DFT results

tellurium diffusion along the Σ5 (210)[001] symmetric tilt grain boundary in fcc silver; DFT-PBEsol (remark: the same calculation in r2SCAN missed its lab check); energy of substitutional Te above the most favourable Te configuration there: 0.00 eV; relative energy of the substitutional Te–vacancy pair on Ag sites, referenced to the most stable Te state there: 0.20 eV; ΔE_int for Te (interstitial or interstitialcy, relative to the most stable Te state there): 0.18 eV